According to DFT-PBE, pyrochlore AgTaO3 ((110)-plane biaxial strain: +2.4%, cell clamped out of plane) has a ΔE vs. the undeformed cell of 14.89 meV atom⁻¹ and a direction-averaged in-plane stress σip (positive for tension) of 6.457 GPa.
According to rev-vdW-DF2, WMoS4 (P-6m2, #187) (ε_[11-20] = +2%, uniaxial) has a ΔE vs. the undeformed cell of 4.427 meV atom⁻¹ and an axial stress under uniaxial loading (tensile positive) of 4.028 GPa.
At the DFT-PBE level, chalcopyrite CuAlTe2 (under uniaxial strain of +2.4% in the [110] direction, other dimensions fixed) shows a ΔE vs. the undeformed cell of 4.138 meV atom⁻¹ and an axial stress under uniaxial loading (tensile positive) of 1.982 GPa.
According to SevenNet-0 (machine-learned potential), Th2S3-type Ti2O3 (Pnma) (+1% biaxial strain in the (001) plane) has a ΔE vs. the undeformed cell of 1.753 meV atom⁻¹ and a direction-averaged in-plane stress σip (positive for tension) of 2.971 GPa.
According to DFT (LDA), TlSe-type InGaSe2 ((100)-plane biaxial strain: -4.5%, cell clamped out of plane) has a ΔE vs. the undeformed cell of 34.51 meV atom⁻¹ and a direction-averaged in-plane stress σip (positive for tension) of -5.807 GPa.
According to EAM (force field), Fe3Ni4 (C2/m, #12) ((100)-plane biaxial strain: -3%) has a ΔE vs. the undeformed cell of 27.88 meV atom⁻¹ and a direction-averaged in-plane stress σip (positive for tension) of -14.78 GPa.
According to DFT-PBEsol, Sn5Ge6Si3 (R3m, #160) ((0001)-plane biaxial strain: -1.5%, cell clamped out of plane) has a ΔE vs. the undeformed cell of 6.063 meV atom⁻¹ and a direction-averaged in-plane stress σip (positive for tension) of -2.426 GPa.
According to SevenNet-l3i5 (machine-learned potential), Ga2S2Te (I4_1md, #109) ((001)-plane biaxial strain: +3.6%) has a ΔE vs. the undeformed cell of 10.60 meV atom⁻¹ and a direction-averaged in-plane stress σip (positive for tension) of 1.660 GPa.